Simulation summary

GGA-PBEsol predicts that PbGe4SiN8 [I-4] (uniaxial strain ∥ [001]: -1.6%) has a strain energy Es of 1.296 meV/atom and a longitudinal stress in uniaxial tension (+) or compression (−) of -1.957 GPa.
r²SCAN gives V6Ga2C [P4/mmm] a mean density of states in a window of roughly ±0.2 eV centred on EF of 0.655 states/eV per atom, an arithmetic mean of the Voigt and Reuss shear moduli of 79.06 GPa, a Young's modulus (Voigt–Reuss–Hill average) of 209.2 GPa, a stiffness matrix element C11 of 300.9 GPa, a stiffness matrix element C12 of 151.3 GPa and a stiffness matrix element C13 of 144.8 GPa.